## Sc2PdAl8 (P4/mmm)
r2SCAN results
phonon energy at 50% accumulation of the 77 K electrical resistivity: 22 meV

## CdZnSe2 (Pmn2_1), hole-type charge carriers
r2SCAN + SOC results
Seebeck coefficient S at T = 600 K and doping concentration 1e+18 cm⁻³: 576 μV K⁻¹
Seebeck coefficient S at T = 600 K and doping concentration 1e+19 cm⁻³: 380 μV K⁻¹
Seebeck coefficient S at T = 600 K and doping concentration 1e+20 cm⁻³: 204 μV K⁻¹
Seebeck coefficient S at T = 600 K and doping concentration 1e+21 cm⁻³: 83 μV K⁻¹